Simulation summary

According to PBE+D3(BJ), a freestanding sheet of Zn$_2$PBr (R3m, #160) (layer count 2) has a cleavage energy E$_{cl}$ of 0.31 J/m^2.